Within rev-vdW-DF2, Rh(CH2CHCH2)(CO)2 adsorbed on Si-terminated MnP-type RhSi(011) (axes b < a < c) precovered with 7.6 CH3 per nm² (1.58 nm² cell) (remark: the layer rearranges into a higher form than its reference, and a lower one may exist; the search may have missed a lower arrangement of the layer) is found to have a longest C-O bond length in the adsorbate of 1.20 Å. MoO2(acac)2 adsorbed on Mo(321) precovered with 1.2 acac per nm² (1.67 nm² cell, acac: acetylacetonate) was studied in rev-vdW-DF2, where its longest C-O bond length in the adsorbate equals 1.40 Å and its d_C–H of the adsorbed species equals 1.15 Å. Within rev-vdW-DF2, Co(CO)4/Si-terminated CoSi2(111) with an H precoverage of 8.1 nm⁻² (1.12 nm² cell) (remark: the layer has a lower arrangement that the search missed) is found to have a longest C-O bond length in the adsorbate of 1.27 Å.